DD-PBE0 on HSE06 geometries gives Li on Al's site next to S on N's site in wurtzite AlN [P63mc] (charge 0, spin 1/2, about Cs symmetry, nucleus: Li with 3 N at 1.88 to 2.21 Å and 1 S at 2.17 Å, part of the defect, 2.21 Å from the atom with the most spin) a ⁷Li Fermi contact coupling A_iso of -2.91 MHz, a dipolar HFCC A_dip of ⁷Li (A∥ = A_iso + 2A_dip) of 3.34 MHz, a CQ(⁷Li) of 0.44 MHz and a spin density integrated over the atom's Voronoi cell of 0.030 electrons.